At the GGA-PBEsol level, CaPbTe2 [P4/mmm] (remark: doubtful) shows an enthalpy of mixing ΔH_mix from the Fm-3m end members CaTe and PbTe of 15.92 meV/atom.

According to PW91, Ca3PbTe4 [Pm-3m] (remark: doubtful: it includes the strain energy of another functional's geometry) has an enthalpy of mixing ΔH_mix from the Fm-3m end members CaTe and PbTe of 12.10 meV/atom.